DFT results

Formula	Case	Functional	Remark	Result
the Σ79 (10 7 3)[-111] symmetric tilt grain boundary in bcc Mo	-	DFT (PBEsol)	not checked against measurements	work of separation 4.60 J m⁻²
W-W contact between bcc (110) faces with interfacial N at 7 at/nm²	lower layer first, close-packed rows parallel	r2SCAN meta-GGA	this method missed its lab check; an idealized interface	work of separation for the easiest cleavage plane 4.25 J m⁻²
Σ79 (10 7 3)[-111] symmetric tilt grain boundary in fcc Cu	-	r2SCAN meta-GGA	not checked against measurements	work of separation 2.76 J m⁻²